First-principles data

| Formula | Symmetry | Case | Theory | Remark | Result | experiment |
|---|---|---|---|---|---|---|
| CoRu7 | P-6m2, #187 | - | r2SCAN meta-GGA | - | shear modulus 173 GPa; Young's modulus 439 GPa | - |
| triclinic La2W2O9 | - | - | r2SCAN meta-GGA | - | energy of formation -3.03 eV per atom | formation enthalpy = -3707 kJ/mol |
| Sb3AsTe6 | P2_1/m, #11 | (10-2)-oriented surface | r²SCAN+D4 | - | ionization potential 4.74 eV | - |
| CaSc2O4 | Cmcm, #63 | - | r2SCAN meta-GGA | - | energy of formation -3.69 eV per atom | - |
| V2As4O15 | P21 | - | r2SCAN meta-GGA | - | net moment 0.00 μB per atom | - |
| Ta2RhH2 | I4/mmm | - | DFT (PBEsol) | - | volume 10.7 Å³ per atom | - |
| SnMo6S8 | R-3 | - | r2SCAN meta-GGA | - | energy of formation -0.76 eV per atom | - |
| MgHfBi | I4/mmm, #139 | (001)-oriented surface | r2SCAN meta-GGA | - | work function 3.42 eV | - |
| Mn2Sb2O7 | Fd-3m | - | r2SCAN meta-GGA | - | largest atomic moment 4.28 μB; magnetisation 0.00 T; lead of parallel spins over the best other order -13 meV per magnetic atom | - |
| LiMgGaF6 | P42nm | - | G0W0 from r²SCAN, before the exciton | - | calculated band gap by G0W0, before the exciton 11.66 eV | - |
| LuNb2B4 | Immm | - | r2SCAN meta-GGA | - | density 8.55 g/cm³; energy above competing phases 42 meV/atom; cohesive energy 6.75 eV/atom; states at Fermi level 0.22 per eV per atom | - |
| Cd2Sn2Sb3As | C2, #5 | interstitial hydrogen atom | a hydrogen-like model (on r²SCAN+rVV10's band mass) | a hydrogen-like estimate | defect's deepest level, from the nearer band edge 0.00 eV; defect's donor level, below the conduction-band bottom 0.00 eV | - |
| corundum-type In2O3 | R-3c | - | a fit to the RPA's screening (on r²SCAN's bands) | - | inverse range of the screening 1.42 Å⁻¹ | - |
| Cu2HgSnSe3S | Cm, #8 | interstitial magnesium atom | a hydrogen-like model (on r²SCAN's band mass) | a hydrogen-like estimate | defect's donor level, below the conduction-band bottom 0.01 eV; defect's deepest level, from the nearer band edge 0.02 eV | - |
| HfZrRu2H6 | Fm-3m, #225 | - | r2SCAN meta-GGA | - | net moment 0.00 μB per atom | - |
| Sc3GaO6 | Ia-3 | - | r²SCAN+rVV10 | - | energy of formation -3.43 eV per atom | - |
| chalcopyrite CdSnAs2 | I-42d | - | r2SCAN meta-GGA | - | volume 28.4 Å³ per atom | - |
| CaTe2O5 | P2_1/c, #14 | - | r²SCAN+rVV10 | - | density 4.72 g/cm³; energy above competing phases 0 meV/atom; cohesive energy 4.49 eV/atom | - |
| CsAsTeO6 | P312, #149 | (2-1-12)-oriented surface | r2SCAN meta-GGA | - | surface energy 0.52 J/m² | - |
| CaZnSn | P6_3/mmc, #194 | - | r2SCAN meta-GGA | - | net moment 0.00 μB per atom | - |
| ZrS2 | R-3m, #166 | - | r²SCAN+rVV10 | - | volume 25.0 Å³ per atom | - |
| BaFe31 | Fm-3m, #225 | - | r2SCAN meta-GGA | - | largest atomic moment 2.83 μB; magnetisation 2.43 T; size of the spin polarisation at Fermi level 67 %; lead of parallel spins over the best other order 156 meV per magnetic atom | - |
| thoreaulite (SnTa2O6) | - | - | HSE06 hybrid DFT | - | calculated least direct gap 3.09 eV | - |
| SrCu9Si4 | I4/mcm | - | r2SCAN meta-GGA | −2.03 eV on another face | adsorption energy of S by r2SCAN -1.61 eV | - |
| Sb2N5F11 | C2/c, #15 | (20-1)-oriented surface | r²SCAN+rVV10 | - | surface energy 0.14 J/m² | - |
| Fe7Ge3 | R-3m, #166 | - | r²SCAN+rVV10 | - | largest atomic moment 2.80 μB; magnetisation 1.60 T; size of the spin polarisation at Fermi level 46 %; lead of parallel spins over the best other order 26 meV per magnetic atom | - |
| Hf5Al3N | P63/mcm | (11-22) surface | r2SCAN meta-GGA | - | surface energy 1.97 J/m² | - |
| TiW3 | Fm-3m, #225 | - | DFT (PBEsol) | - | density 16.05 g/cm³; energy above competing phases 24 meV/atom; states at Fermi level 0.79 per eV per atom | - |
| DyCoSi | Pnma, #62 | - | r2SCAN meta-GGA | - | shear modulus 62 GPa; Young's modulus 153 GPa | - |
| BaW2O6(TeO3) | Pnma, #62 | - | r2SCAN meta-GGA | - | shear modulus 43 GPa; Young's modulus 108 GPa | - |
| ThMn2Co3 | P6/mmm, #191 | (21-30)-oriented surface | r2SCAN meta-GGA | - | surface energy 1.76 J/m² | - |
| Ta2Si | I4/mcm, #140 | - | r2SCAN meta-GGA | - | elongation of the equilibrium shape 1; flatness of the equilibrium shape 1.1; mean surface energy of the equilibrium shape 2.75 J/m²; formation energy of a 5 nm particle -0.270 eV per atom; sphericity of the equilibrium shape 0.97; share of the equilibrium shape on {001} 2 % | - |